At the r2SCAN meta-GGA level, the vacancy-C pair (V_B–C_B) in h-BN (P63/mmc, #194) (at the measured lattice, charge -2, C1 symmetry, atom: the defect's C, with 3 N as neighbours) shows a single-atom (Einstein) wavenumber (stiffest axis, with all other atoms held) of 1309 cm-1, a single-atom (Einstein) wavenumber (middle axis, with all other atoms held) of 1020 cm-1 and a single-atom (Einstein) wavenumber (softest axis, with all other atoms held) of 686 cm-1.
At the r2SCAN meta-GGA level, the Ti-N pair (Ti_Mg–N_O) in periclase (MgO) (charge +1, C4v symmetry, atom: the defect's N, with 1 Ti and 5 Mg as neighbours) shows a single-atom (Einstein) wavenumber (stiffest axis, with all other atoms held) of 746 cm-1, a single-atom (Einstein) wavenumber (middle axis, with all other atoms held) of 537 cm-1 and a single-atom (Einstein) wavenumber (softest axis, with all other atoms held) of 536 cm-1.
According to r2SCAN meta-GGA, Ge on C's site next to interstitial C in C (Fd-3m) (charge +1, C1 but nearly Cs symmetry, atom: the defect's C, with 3 C as neighbours) has a single-atom (Einstein) wavenumber (stiffest axis, with all other atoms held) of 1456 cm-1, a single-atom (Einstein) wavenumber (middle axis, with all other atoms held) of 1273 cm-1 and a single-atom (Einstein) wavenumber (softest axis, with all other atoms held) of 743 cm-1.
According to RPBE at r2SCAN's lattice, Ag on Cd's site next to Cl on Te's site in zinc-blende CdTe (F-43m) (charge 0, C3v symmetry, atom: the defect's Cl, with 3 Cd as neighbours) has a single-atom (Einstein) wavenumber (stiffest axis, with all other atoms held, 64-site cell, one k-point) of 135 cm-1.
According to r2SCAN meta-GGA, interstitial H (H_i) in α-SnO (P4/nmm, #129) (charge +1, C1 but nearly Cs symmetry, atom: the defect's H, with 1 O as neighbours) (remark: the structure may be metastable in r2SCAN) has a single-atom (Einstein) wavenumber (stiffest axis, with all other atoms held) of 3174 cm-1, a single-atom (Einstein) wavenumber (middle axis, with all other atoms held) of 1028 cm-1 and a single-atom (Einstein) wavenumber (softest axis, with all other atoms held) of 783 cm-1.
At the HSE06 at r2SCAN's lattice level, the Sc-P pair (Sc_Si–P_C) in 4H-SiC (P63mc, #186) (4H polytype, charge 0, C3v symmetry, atom: the defect's P, with 3 Si and 1 Sc as neighbours) shows a single-atom (Einstein) wavenumber (stiffest axis, with all other atoms held) of 463 cm-1.
At the r2SCAN meta-GGA level, the S-Be pair (S_O–Be_Ga) in β-Ga2O3 (charge -1, at a 4-fold site of Ga and a 3-fold site of O, Cs symmetry, atom: the defect's Be, with 3 O and 1 S as neighbours) shows a single-atom (Einstein) wavenumber (stiffest axis, with all other atoms held) of 707 cm-1, a single-atom (Einstein) wavenumber (middle axis, with all other atoms held) of 621 cm-1 and a single-atom (Einstein) wavenumber (softest axis, with all other atoms held) of 531 cm-1.
According to r2SCAN meta-GGA, the N-C pair (N_O–C_O) in o-HfO2 (Pca21, #29) (charge -1, at a 4-fold site of O, C1 symmetry, atom: the defect's N, with 1 C and 4 Hf as neighbours) has a single-atom (Einstein) wavenumber (stiffest axis, with all other atoms held) of 685 cm-1, a single-atom (Einstein) wavenumber (middle axis, with all other atoms held) of 534 cm-1 and a single-atom (Einstein) wavenumber (softest axis, with all other atoms held) of 380 cm-1.
At the r2SCAN meta-GGA level, the Be-Cd pair (Be_i–Cd_Ga) in hexagonal GaN (charge +1, C1 but nearly Cs symmetry, atom: the defect's Be, with 3 N and 5 Ga as neighbours) shows a single-atom (Einstein) wavenumber (stiffest axis, with all other atoms held) of 842 cm-1, a single-atom (Einstein) wavenumber (middle axis, with all other atoms held) of 709 cm-1 and a single-atom (Einstein) wavenumber (softest axis, with all other atoms held) of 506 cm-1.
According to PBEsol at r2SCAN's lattice, substitutional S on the O site (S_O) in ordered Hf0.5Zr0.5O2 (Pc, #7) (polar orthorhombic phase, Hf and Zr in alternate (001) planes, charge 0, at a 3-fold site of O, C1 symmetry, atom: the defect's S, with 2 Hf, 2 Zr and 5 O as neighbours) has a single-atom (Einstein) wavenumber (stiffest axis, with all other atoms held) of 492 cm-1.
According to r2SCAN meta-GGA, the Sb-P pair (Sb_Si–P_Ge) in zinc-blende Si0.5Ge0.5 (an ordered alloy, charge 0, C3v symmetry, atom: the defect's P, with 3 Si as neighbours) has a single-atom (Einstein) wavenumber (stiffest axis, with all other atoms held) of 368 cm-1, a single-atom (Einstein) wavenumber (middle axis, with all other atoms held) of 367 cm-1 and a single-atom (Einstein) wavenumber (softest axis, with all other atoms held) of 135 cm-1.
According to r2SCAN meta-GGA, N on O's site next to interstitial H in θ-Al2O3 (C2/m) (charge 0, at a 3-fold site of O, Cs symmetry, atom: the defect's H, with 1 N as neighbours) has a single-atom (Einstein) wavenumber (stiffest axis, with all other atoms held) of 3444 cm-1, a single-atom (Einstein) wavenumber (middle axis, with all other atoms held) of 957 cm-1 and a single-atom (Einstein) wavenumber (softest axis, with all other atoms held) of 744 cm-1.
At the r2SCAN meta-GGA level, the N-N pair (N_O–N_O) in hexagonal La2O3 (P-3m1, #164) (charge +3, at a 4-fold site of O, C2h symmetry, atom: one of the defect's two N, with 1 N and 4 La as neighbours) shows a single-atom (Einstein) wavenumber (stiffest axis, with all other atoms held) of 1336 cm-1, a single-atom (Einstein) wavenumber (middle axis, with all other atoms held) of 391 cm-1 and a single-atom (Einstein) wavenumber (softest axis, with all other atoms held) of 205 cm-1.
At the r2SCAN meta-GGA level, the O-C pair (O_i–C_Ge) in diamond-cubic Ge (at the measured lattice, charge 0, Cs symmetry, atom: the defect's O, with 2 Ge as neighbours) shows a single-atom (Einstein) wavenumber (stiffest axis, with all other atoms held) of 824 cm-1, a single-atom (Einstein) wavenumber (middle axis, with all other atoms held) of 330 cm-1 and a single-atom (Einstein) wavenumber (softest axis, with all other atoms held) of 113 cm-1.
According to PBEsol at r2SCAN's lattice, Cu on Zn's site next to Na on Zn's site in wurtzite ZnO (P63mc) (charge 0, Cs symmetry, atom: the defect's Na, with 4 O as neighbours) has a single-atom (Einstein) wavenumber (stiffest axis, with all other atoms held) of 271 cm-1.
At the r2SCAN meta-GGA level, the H-H pair (H_i–H_i) in zircon (ZrSiO4) (charge 0, C2 symmetry, atom: one of the defect's two H, with 1 H and 1 Zr as neighbours) shows a single-atom (Einstein) wavenumber (stiffest axis, with all other atoms held) of 3171 cm-1, a single-atom (Einstein) wavenumber (middle axis, with all other atoms held) of 997 cm-1 and a single-atom (Einstein) wavenumber (softest axis, with all other atoms held) of 789 cm-1.
At the HSE06 at r2SCAN's lattice level, the Zr-Si pair (Zr_Al–Si_Al) in wurtzite AlN (P63mc, #186) (charge +1, C1 symmetry, atom: the defect's Si, with 4 N as neighbours) shows a single-atom (Einstein) wavenumber (stiffest axis, with all other atoms held) of 587 cm-1.
According to r2SCAN meta-GGA, the Si-C pair (Si_B–C_As) in cubic BAs (F-43m, #216) (charge 0, C3v symmetry, atom: the defect's C, with 3 B and 1 Si as neighbours) has a single-atom (Einstein) wavenumber (stiffest axis, with all other atoms held) of 709 cm-1, a single-atom (Einstein) wavenumber (middle axis, with all other atoms held) of 627 cm-1 and a single-atom (Einstein) wavenumber (softest axis, with all other atoms held) of 627 cm-1.
According to r2SCAN meta-GGA, the N-N pair (N_O–N_O) in rhombohedral AlLaO3 (R-3c, #167) (charge +1, C1 symmetry, atom: one of the defect's two N, with 1 N, 2 Al and 4 La as neighbours) has a single-atom (Einstein) wavenumber (stiffest axis, with all other atoms held) of 779 cm-1, a single-atom (Einstein) wavenumber (middle axis, with all other atoms held) of 574 cm-1 and a single-atom (Einstein) wavenumber (softest axis, with all other atoms held) of 406 cm-1.
At the RPBE at r2SCAN's lattice level, substitutional S on the O site (S_O) in alpha-quartz SiO2 (P3221, #154) (charge +1, C1 symmetry, atom: the defect's S, with 2 Si as neighbours) shows a single-atom (Einstein) wavenumber (stiffest axis, with all other atoms held) of 396 cm-1.
At the r2SCAN meta-GGA level, the H-B pair (H_i–B_Ga) in zinc-blende GaAs (F-43m, #216) (charge -1, C3v symmetry, atom: the defect's B, with 1 H and 3 As as neighbours) shows a single-atom (Einstein) wavenumber (stiffest axis, with all other atoms held) of 768 cm-1, a single-atom (Einstein) wavenumber (middle axis, with all other atoms held) of 529 cm-1 and a single-atom (Einstein) wavenumber (softest axis, with all other atoms held) of 529 cm-1.
According to r2SCAN meta-GGA, substitutional S on the N site (S_N) in beta-Si3N4 (P63/m, #176) (charge -3, C1 but nearly Cs symmetry, atom: the defect's S, with 2 Si and 1 N as neighbours) has a single-atom (Einstein) wavenumber (stiffest axis, with all other atoms held) of 411 cm-1, a single-atom (Einstein) wavenumber (middle axis, with all other atoms held) of 379 cm-1 and a single-atom (Einstein) wavenumber (softest axis, with all other atoms held) of 182 cm-1.